Q: What does DFT-r2SCAN give for Si substituting for Mo at the tetragonal MoSi2(110)/N-terminated TiN(111) coincidence interface (antisite coverage of 1 per 0.71 nm², lattice matching 4:9 (surface cells), θ = 0.1°, ε(TiN) = 0.9%, 0.6%) (remark: not checked against measurements; an idealized interface, with no sites tried inside the TiN; the fracture surfaces are metastable)?
A: The fracture-surface segregation energy of an antisite atom in MoSi2, from a bulk substitutional site to the MoSi2 fracture surface, negative if bound is -7.62 eV.